Computed values

BaCd₂Sb₂ [P3̄m1, trigonal], (011̄1) face / r2SCAN+rVV10 / surface energy σ 0.44 J/m²
CsBa₄Au₅ [Cmcm, orthorhombic], (010) face / DFT-PBE / surface energy σ 0.24 J/m²
half-Heusler LaPtBi, (110) face / r2SCAN+rVV10 / surface energy σ 1.10 J/m²
Ni3Sb2Se2 [P-3m1], (0001) surface, no spin / DFT-r2SCAN / surface energy σ 0.09 J/m²
BaNiP [Pnma, orthorhombic], (001) face, ISPIN = 1 / DFT-r2SCAN / surface energy σ 0.62 J/m²
RaPdZn [P-6m2], (10-11) surface / DFT-r2SCAN / surface energy σ 0.54 J/m²
ZrZn₂Al [P4/mmm, tetragonal], (110) face / DFT-r2SCAN / surface energy σ 1.85 J/m²
BaAlSi [P-6m2], (10-10) surface / DFT-PBE / surface energy σ 0.81 J/m²
LiRaPt2Al2 [P-3m1], (0001) surface / r2SCAN+rVV10 / surface energy σ 0.89 J/m²
CsPt₄P [P4/mmm, tetragonal], (001) face, a different cut / DFT-r2SCAN / surface energy σ 0.78 J/m²
LiAl₂PN₄ [I4̄2m, tetragonal], (101) face, a different cut / DFT-r2SCAN / surface energy σ 2.30 J/m²
CuZn₃Po₄ [P4̄3m, cubic], (110) face / r2SCAN+rVV10 / surface energy σ 0.42 J/m²
CsCl-type MgRh [Pm-3m], (100) surface / DFT-r2SCAN / surface energy σ 1.92 J/m²
Mo₅N₆ [P6₃/mcm, hexagonal], (101̄2) face / DFT-r2SCAN / surface energy σ 2.11 J/m²
CaAuBi [F-43m], (100) surface / DFT-r2SCAN / surface energy σ 0.66 J/m²
CaThGe₃ [Pmma, orthorhombic], (100) face / DFT-r2SCAN / surface energy σ 0.89 J/m²